DFT results

Cd5TeSe4 (space group P3m1, no. 156), point defect B_{i} by the study of a defect (r²SCAN+rVV10, against HSE06's band edges) => ΔE_f of the defect at midgap under optimal growth conditions for its formation 4.07 eV, formation energy of the interstitial with the Fermi level at midgap, referenced to the pure element 4.07 eV
Ni5Pd2 (space group Ibam), (120) surface by r2SCAN => E_vac − E_F 4.67 eV
Bi3B5O12 (space group Pnma, no. 62) by r²SCAN+rVV10 => density ρ 6.25 g cm⁻³, energy relative to the most stable decomposition products 16 meV per atom, atomisation energy per atom 5.86 eV per atom
Mg3NiRh2 (space group Cmmm, no. 65), (131) facet by r2SCAN => E_vac − E_F 4.20 eV